MoTaC2 in P4/mmm, #123 was studied in PET-MAD-S 1.6 (machine-learned potential), where its elastic constant C44 equals 75.91 GPa, its ν_VRH equals 0.313, its polycrystalline P-wave velocity equals 6.183 km s⁻¹, its polycrystalline shear wave velocity equals 3.224 km s⁻¹ and its Debye characteristic temperature from elastic data equals 486.8 K. MnAuP in P-62m, #189 (at the lattice parameters of CuMnP) was studied in PBEsol, where its mean nearest-neighbor separation equals 2.210 Å and its mean bond length between the Au site and its 4 nearest neighbours equals 2.259 Å. Within SevenNet-l3i5+D3(BJ) (machine-learned potential), LaH2F in P6/mmm, #191 (uniaxial strain ∥ [11-20]: -1%) is found to have an energy difference ΔE with respect to the unstrained lattice of 0.558 meV per atom and a σ_uniaxial (tensile > 0) of -1.106 GPa. Within PET-OMat-S (machine-learned potential), AlGaAsSb in R3m, #160 is found to have a Hill shear modulus of 33.09 GPa, a Young's modulus E in the Hill approximation of 82.71 GPa, an elastic constant C11 of 106.5 GPa, an elastic constant C12 of 33.36 GPa, an elastic constant C13 of 26.27 GPa and an elastic constant C33 of 111.1 GPa. Within r²SCAN, Au in Fm-3m is found to have a D(E) averaged from about 0.2 eV below to about 0.2 eV above EF of 0.272 states/eV per atom and a Fermi velocity averaged over the Fermi surface of 14.21 10⁵ m/s. SnZrSr2O6 in I4/m, #87 was studied in rigid-ion Morse (force field), where its min. optical phonon freq. at Γ (imag. as negative) equals -44.94 cm-1. Mo2S3 in P21/m, #11 was studied in PBE, where its D(E) averaged from about 0.2 eV below to about 0.2 eV above EF equals 0.444 states/eV per atom. Within WC, NiVSi in F-43m, #216 is found to have an atomic volume of 13.4 Å³ per atom. GaAl2As2Sb in P3m1 was studied in LDA, where its elastic constant C44 equals 33.83 GPa, its ν_VRH equals 0.256, its empirical Vickers hardness estimate equals 5.765 GPa, its polycrystalline P-wave velocity equals 5.083 km s⁻¹, its polycrystalline shear wave velocity equals 2.910 km s⁻¹ and its Debye characteristic temperature from elastic data equals 332.5 K. Heusler SnCo2Ti was studied in r²SCAN, where its magnetic moment per atom equals 0.50 Bohr magnetons per atom. In experiments on it, the saturation moment per atom is 0.5 μB (low temperature compared to Tc, SQUID magnetometry). Within PBE, Tl2OsCl3Br3 in Fmm2 is found to have a magnetic moment per atom of 0.22 Bohr magnetons per atom. Within GFN1-xTB (tight binding), an ultrathin sheet of PtSe2 (remark: without LO-TO splitting) is found to have a highest Γ-point phonon frequency of 218 cm-1.